Calculated properties

one-shot HSE06 on r2SCAN+rVV10 orbitals and geometries predicts that a freestanding (101)-oriented tetragonal Hf0.5Zr0.5O2 (P42/nmc) thin film with a thickness of 2 cation layers (indexed on a 3.6 × 3.6 × 5.2 Å cell, Hf and Zr in alternate planes, with 4 H2O taken up on each face per 45 Å² cell) (remark: this method missed its lab check; sensitive to the arrangement of H; the k-mesh can miss a band edge) has a mean bulk-based ionization potential (IP) of the top and bottom surfaces of 6.67 eV.
one-shot HSE06 on r2SCAN+rVV10 orbitals and geometries predicts that a free-standing (011) film of 8 cation layers cut from polar orthorhombic (Pca21) HfO2 (polar axis c, with 4 H2O taken up on each face per 37 Å² cell) (remark: not checked against measurements; some molecules are loosely bound and turn easily; sensitive to the arrangement of H; the k-mesh can miss a band edge) has an ionization energy I at the face with positive polarization charge of 5.43 eV, an ionization potential of the negatively polarized surface of 6.75 eV, an electron affinity E_vac − EC on the side with positive bound polarization charge of 0.95 eV, an Eea (negatively polarised face) of 2.27 eV and a theoretical band-gap energy (counting any surface states) of 4.48 eV.
one-shot HSE06 on r2SCAN+rVV10 orbitals and geometries predicts that a (001) slab in vacuum with 6 cation layers cleaved from bulk θ-Al2O3 (space group C2/m) (indexed on a 11.8 × 2.9 × 5.6 Å cell, 2×1 cell, with 2 HCl taken up on each face per 34 Å² cell) (remark: not checked against measurements; sensitive to the arrangement of H; the k-mesh can miss a band edge) has a two-surface average ionization energy (IE) of 6.79 eV, a χ (mean of both faces) of 2.35 eV and a theoretical band-gap energy (counting any surface states) of 4.43 eV.
one-shot HSE06 on r2SCAN+rVV10 orbitals and geometries predicts that an isolated slab with 6 metal-atom layers built from bulk antipolar Pbca ZrO2 in the (010) orientation (indexed on a 10.1 × 5.3 × 5.1 Å cell, at +1.5% biaxial strain, bare) (remark: this method missed its lab check; the k-mesh can miss a band edge) has a mean bulk-based ionization potential (IP) of the top and bottom surfaces of 9.51 eV.
HSE06 on r2SCAN+rVV10 geometries gives a free-standing (100) film of 6 cation layers cut from brookite (Pbca) TiO2 (indexed on a 9.2 × 5.4 × 5.1 Å cell, with 1 HF taken up on each face per 28 Å² cell) (remark: this method missed its lab check; sensitive to the arrangement of H; the k-mesh can miss a band edge) a mean bulk-based ionization potential (IP) of the top and bottom surfaces of 8.99 eV.
one-shot HSE06 on r2SCAN+rVV10 orbitals and geometries predicts that a free-standing (001) slab of polar orthorhombic (Pca21) HfO2 with 6 cation layers (polar axis c, 1×2 cell, with 2 × (OH⁻ added on the positive face and H⁺ added on the negative face), doped with 1 Al for Hf and 1 interstitial H per 52 Å² cell, dopants in the outermost cation layer at the polarization's negative face) (remark: not checked against measurements; sensitive to the arrangement of H; the k-mesh can miss a band edge) has an ionization energy I at the face with positive polarization charge of 7.46 eV, an ionization potential of the negatively polarized surface of 7.57 eV, an electron affinity E_vac − EC on the side with positive bound polarization charge of 1.97 eV, an Eea (negatively polarised face) of 2.08 eV and a theoretical band-gap energy (counting any surface states) of 5.49 eV.
one-shot HSE06 on r2SCAN+rVV10 orbitals and geometries gives a free-standing (11-20) film of 10 cation layers cut from wurtzite (P63mc) GaN (at -2% biaxial strain, bare) (remark: this method missed its lab check; the k-mesh can miss a band edge) a mean bulk-based ionization potential (IP) of the top and bottom surfaces of 6.52 eV.
r2SCAN+rVV10 predicts that a (100)-oriented freestanding β-Ga2O3 (C2/m) film 6 cation layers thick (indexed on a 12.2 × 3.0 × 5.8 Å cell, 2×1 cell, with 2 H2O taken up on each face per 35 Å² cell) (remark: the same calculation in HSE06 missed its lab check; sensitive to the arrangement of H; the k-mesh can miss a band edge) has a bulk-referenced IP of the surface with the higher vacuum energy of 6.42 eV and an ionization energy from the bulk VBM at the surface with the lower vacuum level of 6.02 eV.
r2SCAN+rVV10 gives a freestanding (101)-oriented tetragonal HfO2 (P42/nmc) thin film with a thickness of 6 cation layers (indexed on a 3.6 × 3.6 × 5.2 Å cell, bare, doped with 1 Ti for Hf per 45 Å² cell, dopants in the outermost cation layer) (remark: not checked against measurements; includes the doped film's leaving its phase; the k-mesh can miss a band edge) an ionization energy (IE) on the side nearer the dopant atoms of 7.28 eV, an E_vac − E_VBM at the far surface of 4.87 eV, a surface electron affinity on the side of the slab closer to the dopants of 4.58 eV, a depth of the conduction band minimum below the vacuum level of the far face of 2.17 eV and a theoretical band-gap energy (counting any surface states) of 2.70 eV.
r2SCAN+rVV10 predicts that a free-standing (11-20) film of 10 cation layers cut from wurtzite (P63mc) AlN (in-plane lattice relaxed, with areas as cut, bare) (remark: the same calculation in HSE06 missed its lab check; the k-mesh can miss a band edge) has a mean bulk-based ionization potential (IP) of the top and bottom surfaces of 6.23 eV.
one-shot HSE06 on r2SCAN+rVV10 orbitals and geometries gives an unsupported 6-cation-layer slab model of the (100) surface of cubic fluorite CeO2 (Fm-3m) (with 4 H2O taken up on each face per 29 Å² cell) (remark: not checked against measurements; some molecules are loosely bound and turn easily; sensitive to the arrangement of H; the k-mesh can miss a band edge) a two-surface average ionization energy (IE) of 7.89 eV.
HSE06 on r2SCAN+rVV10 geometries predicts that a (11-20)-cut slab of B4 (wurtzite, P63mc) ZnO with 3 cationic layers and vacuum on both sides (bare) (remark: not checked against measurements; the k-mesh can miss a band edge) has a two-surface average ionization energy (IE) of 6.90 eV, a χ (mean of both faces) of 3.71 eV and a theoretical band-gap energy (counting any surface states) of 3.19 eV.